Simulation summary

Within CCSD(T)//ωB97X-D3(BJ), electron-impact ion-pair formation from gas-phase CH3Br giving CH2Br⁺ and H⁻ (remark: not checked against measurements) is found to have a thermochemical onset at 0 K of 12.10 eV.